Crystal  Space group  Functional  Remark  Formation energy per atom [eV per atom]
ZnAl2SnO6  P-3m1  MACE-MPA-0+D3(BJ) (machine-learned potential)  -  -2.33
hexagonal WMoN2  P63/mmc  PET-OMAD-S (machine-learned potential)  -  -0.46
Li2Ga2SeTe3  Fmm2  rev-vdW-DF2  doubtful: it includes the strain energy of another functional's geometry  -0.57
trigonal HfZrTiSe6  P3m1  PBE  doubtful: it includes the strain energy of another functional's geometry  -0.93
rhombohedral AlInO3  R3c  r2SCAN+rVV10  doubtful: it includes the strain energy of another functional's geometry  -2.63
NbW2CN2  P-6m2  AM05  -  -0.79
orthorhombic PtGe2Te3  Immm  PBEsol  -  -0.10
tetragonal CaLiO2  P4/mmm  PBEsol  -  -2.03